orthorhombic tridymite (SiO2) [C2221], (110) surface, 4.4 Å film
functional: HSE06@PBE
computed VBM–CBM gap: 7.24 eV
experiment: bulk SiO2 (quartz, P3121): band gap = 9.0 eV (approximate)

zinc-blende InBi, (110) facet, 19.3 Å film
functional: DFT-PBE
computed VBM–CBM gap: 0.00 eV

Cd2HgSTe2 [Imm2], (010) facet, 6.7 Å film
functional: WC
computed VBM–CBM gap: 0.97 eV

ordered AlP0.2As0.8 [I-4m2], (100) facet, 4.0 Å film
functional: DFT-HSE06
computed VBM–CBM gap: 2.68 eV

zinc-blende InAs [F-43m]
functional: DFT-r2SCAN
remark: doubtful: the gap is so narrow that the bands may be crossed or inverted
computed VBM–CBM gap: 0.12 eV
experiment: band gap = 0.36 eV (cubic, 300 K)

BiTaTe4 (bismuth tantalum telluride) [Pmn21]
functional: PW91
computed VBM–CBM gap: 0.00 eV

HfTiMoN3 (hafnium titanium molybdenum nitride) [Pm]
functional: DFT-PBE
computed VBM–CBM gap: 0.00 eV

CrOCl [Pmmn]
functional: DFT-HSE06
computed VBM–CBM gap: 3.26 eV
experiment: band gap = 3.2 eV

intermetallic LiBeIrCu [F-43m], (110) facet, 7.8 Å film
functional: DFT-PBE
computed VBM–CBM gap: 0.00 eV

GeSc2Te4 [I-4m2], (100) facet, 5.9 Å film
functional: DFT-PBEsol
computed VBM–CBM gap: 0.75 eV

KO3Br [R3m], (11-20) facet, 9.1 Å film
functional: HSE06@PBE
computed VBM–CBM gap: 5.78 eV

intermetallic PdAl2 [Fm-3m], (111) facet, 17.2 Å film
functional: LDA (VWN)
computed VBM–CBM gap: 0.00 eV